GeSr3Te4 (No. 31) by r²SCAN+rVV10 → Sr phonon band center 108 cm⁻¹, Ge phonon band center 102 cm⁻¹, Te phonon band center 88 cm⁻¹
HfMnS6Sc2 (No. 146) by r2SCAN → Mn phonon band center 131 cm⁻¹, Sc phonon band center 205 cm⁻¹, Hf phonon band center 109 cm⁻¹, S phonon band center 236 cm⁻¹
AlB2Fe2 MAB phase by r2SCAN → Fe phonon band center 261 cm⁻¹, Al phonon band center 314 cm⁻¹, B phonon band center 620 cm⁻¹
MnO5Zn4 (No. 156) by r²SCAN+U → Zn phonon band center 183 cm⁻¹, Mn phonon band center 197 cm⁻¹, O phonon band center 441 cm⁻¹
AlInSe4Zn (No. 82) by r²SCAN+rVV10 → Zn phonon band center 144 cm⁻¹, In phonon band center 127 cm⁻¹, Al phonon band center 315 cm⁻¹, Se phonon band center 150 cm⁻¹
defect chalcopyrite zinc indium selenide by r²SCAN+rVV10 → Zn phonon band center 143 cm⁻¹, In phonon band center 126 cm⁻¹, Se phonon band center 148 cm⁻¹
Sr2ScAlS5 (Cmc21) by r2SCAN → Sr phonon band center 112 cm⁻¹, Sc phonon band center 211 cm⁻¹, Al phonon band center 325 cm⁻¹, S phonon band center 231 cm⁻¹
Hf3O12SnSr4 (No. 2) by r2SCAN → Sr phonon band center 131 cm⁻¹, Hf phonon band center 169 cm⁻¹, Sn phonon band center 224 cm⁻¹, O phonon band center 400 cm⁻¹
marcasite-type NiSe2 (Pnnm) by r2SCAN → Ni phonon band center 162 cm⁻¹, Se phonon band center 160 cm⁻¹
Ca3SnTe4 (No. 123) by r²SCAN+rVV10 → Ca phonon band center 158 cm⁻¹, Sn phonon band center 72 cm⁻¹, Te phonon band center 89 cm⁻¹
Rh3Te2 (No. 63) by r2SCAN → Rh phonon band center 130 cm⁻¹, Te phonon band center 136 cm⁻¹
O4RuSr (No. 141) by r2SCAN → Sr phonon band center 134 cm⁻¹, Ru phonon band center 233 cm⁻¹, O phonon band center 385 cm⁻¹
perovskite holmium chromite by r²SCAN+U → Ho phonon band center 136 cm⁻¹, Cr phonon band center 332 cm⁻¹, O phonon band center 455 cm⁻¹
MgZnSi2As4 (I-4) by r2SCAN → Mg phonon band center 261 cm⁻¹, Zn phonon band center 140 cm⁻¹, Si phonon band center 337 cm⁻¹, As phonon band center 175 cm⁻¹
InMgS4Y (No. 74) by r2SCAN → Y phonon band center 148 cm⁻¹, Mg phonon band center 209 cm⁻¹, In phonon band center 124 cm⁻¹, S phonon band center 232 cm⁻¹
Ag2CdSnTe4 (No. 121) by r²SCAN+rVV10 → DOS-weighted average phonon frequency ωav 100 cm⁻¹, Debye temperature ΘD based on the mean phonon frequency ⟨ω⟩ 193 K, width of the widest forbidden frequency range between phonon bands 24 cm⁻¹, E_ZPE 18.7 meV/atom, specific heat cv at 298 K 0.203 J g⁻¹ K⁻¹
In4LaNi (No. 63) by r2SCAN → La phonon band center 97 cm⁻¹, Ni phonon band center 159 cm⁻¹, In phonon band center 103 cm⁻¹
AgCrHfS4 (Imma) by r2SCAN → Ag phonon band center 89 cm⁻¹, Cr phonon band center 214 cm⁻¹, Hf phonon band center 99 cm⁻¹, S phonon band center 264 cm⁻¹
CrSnRuO6 (P42nm) by r²SCAN+U → Cr phonon band center 303 cm⁻¹, Sn phonon band center 203 cm⁻¹, Ru phonon band center 265 cm⁻¹, O phonon band center 465 cm⁻¹
HgCdS2 (I-42d) by r²SCAN+rVV10 → Hg phonon band center 56 cm⁻¹, Cd phonon band center 98 cm⁻¹, S phonon band center 246 cm⁻¹
Co(C10H8N2)(C2O4) (No. 5) by r²SCAN+rVV10 → N phonon band center 727 cm⁻¹, H phonon band center 1678 cm⁻¹, Co phonon band center 217 cm⁻¹, C phonon band center 874 cm⁻¹, O phonon band center 511 cm⁻¹
pyrochlore neodymium stannate by r2SCAN → Nd phonon band center 133 cm⁻¹, Sn phonon band center 215 cm⁻¹, O phonon band center 428 cm⁻¹
lithium tetrachloroaluminate (No. 14) by r2SCAN → Li phonon band center 216 cm⁻¹, Al phonon band center 365 cm⁻¹, Cl phonon band center 165 cm⁻¹
O6Sb2U (No. 12) by r²SCAN+rVV10 → U phonon band center 142 cm⁻¹, Sb phonon band center 168 cm⁻¹, O phonon band center 409 cm⁻¹